DFT results

| compound | space group | case | method | result |
|---|---|---|---|---|
| MgRhGa | P31m, no. 157 | neutral point defect v(Rh) (next to 6 Ga and 3 Mg), 27-atom cell | GGA-PBEsol | density of states within about 0.4 eV of the Fermi energy 0.404 states/eV per atom |
| Sr3Rh2Zn | R-3c, no. 167 | neutral point defect v(Zn), 24-atom cell | optB88-vdW | density of states within about 0.4 eV of the Fermi energy 0.601 states/eV per atom |
| Hf2TiTaN | P4/mmm, no. 123 | - | HISS | density of states within about 0.4 eV of the Fermi energy 0.414 states/eV per atom |
| AgAl | P3m1, no. 156 | point defect Au(Ag) (site 3 of 3), 8.33% Au | GGA-PBEsol | density of states within about 0.4 eV of the Fermi energy 0.287 states/eV per atom |
| MgCr5S8 | I-4m2 | neutral Cr vacancy (6-fold site), 28-atom cell | TM | density of states within about 0.4 eV of the Fermi energy 0.271 states/eV per atom; spin polarization near EF 99.10 %; M_tot per cell 26 Bohr magnetons; largest local magnetic moment (spin contribution) 3.201 Bohr magnetons |
| rock-salt HfN | - | point defect Pd(Hf), 1 in 16 | HSE06 | density of states within about 0.4 eV of the Fermi energy 0.235 states/eV per atom |
| Nb4AuZnC2 | P-6m2 | neutral C-on-Zn antisite, 32-atom cell | r2SCAN+SOC | density of states within about 0.4 eV of the Fermi energy 0.432 states/eV per atom |
| TiMoSiGe | Pmm2, no. 25 | point defect In(Ge), 1 in 8 | OFR2 | density of states within about 0.4 eV of the Fermi energy 0.682 states/eV per atom |